1. anti-aligned HfSe2 bilayer with a lateral offset midway between those of AbC AcB and AbC BaC stacking, sites lettered from the bottom, anions in capitals, in an applied vertical field D/ε0, positive upward, atoms held fixed: rev-vdW-DF2 (remark: not checked against measurements) ΔE vs. AbC AcB stacking at D/ε0 = 2 V/nm 14.07 meV per unit cell